compound & symmetry & system & theory & result & experiment \\
\hline
Cd2Zn4S3Te3 & Cm & - & Stillinger-Weber (force field) & lowest optical phonon at the zone centre (negative if imaginary) 61.25 cm⁻¹ & - \\
wurtzite ZnS & - & (10-10) biaxial strain, ε = +0.75% & DFT (PBEsol) & lowest optical phonon at the zone centre (negative if imaginary) 70.10 cm⁻¹; mean electronic relative permittivity 5.998; long-wavelength refractive index (mean over directions) 2.449 & unstrained ZnS (cubic, F-43m): electronic permittivity = 5.1 (298 K); unstrained ZnS (phase not stated): refractive index = 2.4 (at 532 nm) \\
YScTi2O6 & P21/c & - & MACE-MPA-0 (machine-learned potential) & lowest optical phonon at the zone centre (negative if imaginary) -66.68 cm⁻¹ & - \\
In3GaSb4 & Amm2 & - & DFT (PBE) & lowest optical phonon at the zone centre (negative if imaginary) -121.4 cm⁻¹ & - \\
orthorhombic ordered In0.5Al0.5As0.5Sb0.5 & Pmm2 & (100) biaxial strain, ε = +1.5% & DFT (PBE) & lowest optical phonon at the zone centre (negative if imaginary) 58.99 cm⁻¹ & - \\
cubic IrCuAl & F-43m & - & DFT (PBEsol) & lowest optical phonon at the zone centre (negative if imaginary) 179.6 cm⁻¹ & - \\
hexagonal Sr2Pt5Cd5 & P-6m2 & - & PET-OMat-S (machine-learned potential) & lowest optical phonon at the zone centre (negative if imaginary) -26.73 cm⁻¹ & - \\
monoclinic ordered Mg0.5Cd0.25Zn0.25Se & Pm & - & DFT (PBE) & lowest optical phonon at the zone centre (negative if imaginary) 41.90 cm⁻¹; mean electronic relative permittivity 5.817 & - \\